monoclinic PdFe5 in P2/m by HSE06 → calculated E_g 0.00 eV
orthorhombic Al5Ag4Ca2 in Fmmm by r2SCAN → a-axis lattice constant 5.461 angstrom, unit-cell parameter b 9.449 angstrom, cell length c 17.26 angstrom
hexagonal Ru3V in P6_3/mmc, (0001) surface, 8.4 Å film by HSE06 → calculated E_g 0.00 eV
tetragonal Sn5GaMg4 in P4/mmm, (110) surface, 7.1 Å film by LDA (remark: doubtful: it includes the strain energy of another functional's geometry) → surface energy γ 0.59 J/m^2
cubic InCoMn2 in F-43m, Zn_{Co} center, 1 in 8 by N12 (remark: doubtful) → density of states N(E) averaged over approximately E_F ± 0.4 eV 0.915 states/eV per atom, degree of spin polarisation around E_F 11.45 %, cell spin magnetic moment 13.38 μ_B, max. atomic spin moment m_s 3.240 μ_B
rhombohedral HgGeF6 in R-3, Zn_{Hg} center, 1 in 4 by r2SCAN+D3(BJ)-ATM → substitutional energy -2.69 eV
cubic Pd7Ge in Fm-3m, Sn_{Ge} center, 1 in 4 by TPSS (remark: doubtful: it includes the strain energy of another functional's geometry) → substitutional energy -0.62 eV
rock-salt InSe, (001) surface, 14.5 Å film by r2SCAN+SOC → density of states N(E) averaged over approximately E_F ± 0.2 eV 0.417 states/eV per atom
orthorhombic CoGe in Pnma by r2SCAN+rVV10 → volume 12.7 Å^3/atom
rhombohedral ZnGaInO4 in R3m, As_{Ga} center, 1 in 4 by r2SCAN (remark: doubtful: two programs disagree under PBEsol) → substitutional energy 4.02 eV
triclinic Hf3Cu2In2Se8 in P-1 by LDA → calculated largest E_g near the Fermi energy 0.349 eV, calculated energy separation between the highest filled and lowest empty states 0.349 eV
cubic RhRuNbSc in F-43m, (110) surface, 8.9 Å film by HSE06 → density of states N(E) averaged over approximately E_F ± 0.2 eV 0.432 states/eV per atom
monoclinic ordered Mg0.5Zn0.5Se in Cm, Vac_{Mg}^{0} center (site 2 of 4), 32-atom cell by r2SCAN → cell spin magnetic moment 2 μ_B, max. atomic spin moment m_s 0.349 μ_B
rhombohedral Zn2Pt3 in R-3m, (10-11) surface, 7.3 Å film by BEEF-vdW → density of states N(E) averaged over approximately E_F ± 0.2 eV 0.572 states/eV per atom
tetragonal AgY4Mg3 in P4/mmm by PBEsol → density of states N(E) averaged over approximately E_F ± 0.4 eV 1.002 states/eV per atom
trigonal Sn2V4Nb3 in P-3m1 by PBEsol → lowest zone-center optical phonon frequency (negative if imaginary) 89.61 cm-1